{"compound": "amorphous InGaZnO4", "system": "O atom (bonded to 2 In and 1 Ga; 3.51 Å from the defect) at an O vacancy (charge +2; the missing O was bonded to 3 In and 1 Zn; nearest metals In at 2.2 Å, Zn at 2.3 Å, In at 2.4 Å, In at 2.6 Å and Ga at 3.1 Å)", "method": "DFT-r2SCAN", "remark": "not checked against measurements; a learned potential made the glass; without the cell's charged background, about 0.2 eV higher per unit of positive charge; with the core hole its sign may differ", "initial-state O 1s core-level binding energy shift relative to the O average in the defect-free film [eV]": 0.62, "defect-induced initial-state shift in the O 1s binding energy of the same atom [eV]": 0.04}